DFT results

We ran r2SCAN on Cu4Sc3Si4 [Immm, No. 71] and found that its density is 5.08 g/cm^3, its E_hull (compound itself excluded from the hull) is -33 meV per atom, its cohesive energy E_c is 4.86 eV atom⁻¹ and its electronic density of states at the Fermi level N(E_F) is 0.20 per eV per atom.

We ran r2SCAN+U+rVV10 on kieserite-type NiSeO4·H2O and found that its density is 4.00 g/cm^3 and its E_hull (compound itself excluded from the hull) is -33 meV per atom. As measured, it has a density of 3.932 g/cm³ (298 K, X-ray density, X-ray powder diffraction).

When C2Re2U [P-3m1, No. 164] is calculated with r2SCAN, the density is 16.78 g/cm^3, the cohesive energy E_c is 7.24 eV atom⁻¹ and the electronic density of states at the Fermi level N(E_F) is 0.622 per eV per atom.

When Cl7MnW [P42/mmc, No. 131] is calculated with r2SCAN+U, the density is 3.04 g/cm^3 and the E_hull (compound itself excluded from the hull) is 29 meV per atom.

When Tl-1201 (TlSr2CuO5) [P4/mmm] is calculated with r2SCAN, the density is 7.11 g/cm^3, the cohesive energy E_c is 4.44 eV atom⁻¹ and the electronic density of states at the Fermi level N(E_F) is 0.32 per eV per atom.

When CdI2-type I2V is calculated with r2SCAN+rVV10, the density is 5.28 g/cm^3, the E_hull (compound itself excluded from the hull) is -164 meV per atom and the cohesive energy E_c is 3.47 eV atom⁻¹. Experiment gives I2V (P-3m1) a density of 5.25 g/cm³ (X-ray density) and a cohesive energy of 3.4 eV per atom (heats of formation).

When AlAsLi8 [P63mc, No. 186] is calculated with PBE, the density is 1.55 g/cm^3, the E_hull (compound itself excluded from the hull) is 43 meV per atom, the cohesive energy E_c is 2.22 eV atom⁻¹ and the electronic density of states at the Fermi level N(E_F) is 0.36 per eV per atom.

We ran r2SCAN on Co2Ni3Zn5 [P4/mmm, No. 123] and found that its density is 8.74 g/cm^3 and its E_hull (compound itself excluded from the hull) is 35 meV per atom.

We ran r2SCAN+rVV10 on BrIrTe [C2/m, No. 12] and found that its density is 8.53 g/cm^3, its E_hull (compound itself excluded from the hull) is 45 meV per atom and its cohesive energy E_c is 4.16 eV atom⁻¹.

When Br4Cl2OTc2 [C2/m, No. 12] is calculated with r2SCAN+rVV10, the density is 4.62 g/cm^3, the E_hull (compound itself excluded from the hull) is 85 meV per atom and the cohesive energy E_c is 3.55 eV atom⁻¹.

When AsCl4I3Ti [P63mc, No. 186] is calculated with r2SCAN+D4, the density is 3.17 g/cm^3.

When B2Li7N7 [Cm, No. 8] is calculated with r2SCAN, the density is 1.55 g/cm^3 and the cohesive energy E_c is 4.27 eV atom⁻¹.

We ran PBE on CaKP [P4/nmm, No. 129] and found that its density is 1.92 g/cm^3, its E_hull (compound itself excluded from the hull) is -58 meV per atom and its cohesive energy E_c is 2.90 eV atom⁻¹.

We ran r2SCAN on Cu4Mn5F18 [P21/c] and found that its density is 4.36 g/cm^3, its E_hull (compound itself excluded from the hull) is 1 meV per atom and its cohesive energy E_c is 4.20 eV atom⁻¹.

We ran r2SCAN on AuCa2Rh [Fm-3m, No. 225] and found that its density is 7.36 g/cm^3, its E_hull (compound itself excluded from the hull) is 85 meV per atom, its cohesive energy E_c is 3.81 eV atom⁻¹ and its electronic density of states at the Fermi level N(E_F) is 0.33 per eV per atom.

We ran r2SCAN+U on Tl2Mn3F12 [R-3m] and found that its density is 5.19 g/cm^3 and its E_hull (compound itself excluded from the hull) is 32 meV per atom.

We ran r2SCAN on F5LiW [P4/n, No. 85] and found that its density is 4.99 g/cm^3, its E_hull (compound itself excluded from the hull) is 86 meV per atom and its cohesive energy E_c is 4.76 eV atom⁻¹.

When CoF6Fe [P21/c, No. 14] is calculated with r2SCAN+U, the density is 3.83 g/cm^3 and the E_hull (compound itself excluded from the hull) is 1 meV per atom.

When C5O10Rb4 [P2/m, No. 10] is calculated with r2SCAN, the density is 2.92 g/cm^3 and the cohesive energy E_c is 5.25 eV atom⁻¹.

We ran r2SCAN on WC-type NV [P-6m2, No. 187] and found that its density is 6.36 g/cm^3, its E_hull (compound itself excluded from the hull) is -188 meV per atom, its cohesive energy E_c is 6.09 eV atom⁻¹ and its electronic density of states at the Fermi level N(E_F) is 0.10 per eV per atom. In the lab, NV (cubic, Fm-3m) shows a density of 6.11 g/cm³ and a cohesive energy of 6.24 eV per atom (atomization enthalpy at 298 K, thermochemical cycle).

When GdPtAl [Pnma] is calculated with r2SCAN, the density is 10.52 g/cm^3 and the cohesive energy E_c is 5.61 eV atom⁻¹.

When BaO6Pa2 [P63/mcm, No. 193] is calculated with r2SCAN, the density is 6.79 g/cm^3, the E_hull (compound itself excluded from the hull) is 99 meV per atom and the cohesive energy E_c is 7.23 eV atom⁻¹.

When NiTeSe [P21/c] is calculated with r2SCAN, the density is 6.97 g/cm^3, the E_hull (compound itself excluded from the hull) is 6 meV per atom, the cohesive energy E_c is 3.42 eV atom⁻¹ and the electronic density of states at the Fermi level N(E_F) is 0.45 per eV per atom. In experiments on NiTeSe (kitkaite, hexagonal, P-3m1), the density is 7.19 g/cm³.

When As2BaO8Zr [P-3m1, No. 164] is calculated with r2SCAN, the density is 4.28 g/cm^3, the E_hull (compound itself excluded from the hull) is 20 meV per atom and the cohesive energy E_c is 5.39 eV atom⁻¹.

When tetragonal Mo2B [I4/mcm] is calculated with PBE, the density is 9.17 g/cm^3, the E_hull (compound itself excluded from the hull) is 20 meV per atom, the cohesive energy E_c is 6.61 eV atom⁻¹ and the electronic density of states at the Fermi level N(E_F) is 0.73 per eV per atom. As measured, it has a density of 9.26 g/cm³ (tetragonal).

We ran r2SCAN+rVV10 on H2O [I41/amd, No. 141] (treated as non-magnetic) and found that its density is 1.64 g/cm^3 and its cohesive energy E_c is 3.57 eV atom⁻¹. In experiments on H2O (ice VIII, I41/amd), the density is 1.49 g/cm³ (110 K, data reduced to 1 atm). In experiments on H2O (ice, P63/mmc), the cohesive energy is 977.22 kJ/mol, or 3.3761 eV per atom (270 K, enthalpy of atomisation from thermochemical data).

When Mn4TaS8 [R-3m] is calculated with PBEsol, the density is 4.82 g/cm^3 and the electronic density of states at the Fermi level N(E_F) is 0.40 per eV per atom.

We ran r2SCAN+rVV10 on AuCs5P2 [P63/mmc, No. 194] and found that its density is 4.87 g/cm^3 and its cohesive energy E_c is 2.34 eV atom⁻¹.

We ran r2SCAN+U on F6NiRh [R-3, No. 148] and found that its density is 4.81 g/cm^3 and its E_hull (compound itself excluded from the hull) is -46 meV per atom.

We ran r2SCAN on CaN2Sn [I-42d, No. 122] and found that its density is 4.91 g/cm^3, its E_hull (compound itself excluded from the hull) is 48 meV per atom and its cohesive energy E_c is 4.29 eV atom⁻¹.

We ran r2SCAN+rVV10 on BiCl2LuO2 [Amm2, No. 38] and found that its density is 6.88 g/cm^3, its E_hull (compound itself excluded from the hull) is 74 meV per atom and its cohesive energy E_c is 4.94 eV atom⁻¹.

When GdPd2Sn [Fm-3m] is calculated with r2SCAN, the density is 10.35 g/cm^3, the E_hull (compound itself excluded from the hull) is 36 meV per atom, the cohesive energy E_c is 4.70 eV atom⁻¹ and the electronic density of states at the Fermi level N(E_F) is 0.51 per eV per atom.